Compound  Symmetry  Case  Theory  Calculated minimum direct band gap [eV]
alpha-PbO2  Pbcn  pressurized to 6 GPa  HSE06  0.461